First-principles data

demicheleite-(Br) (bismuth thiobromide) by r2SCAN+rVV10 → computed Kane energy E_P of the lowest direct interband transition 0.98 eV, computed absorption onset relative to the band gap 0.09 eV
yttrium hydride oxide (#62) by r2SCAN+rVV10 → magnetic moment 0.0 μB/atom
TlAuS (Pmma) by r2SCAN+rVV10 → formation energy per atom -0.3 eV/atom
Co2Ge2Sc (#139) by r2SCAN → volume 15 Å^3/atom